First-principles data

CaCrP2O7 [No. 2], Ca(Cr)^× defect, 44 atoms per supercell
functional: r2SCAN+rVV10
remark: not the ground state
net spin moment of the cell: 12 μB
largest spin moment on one atom: 3.307 μB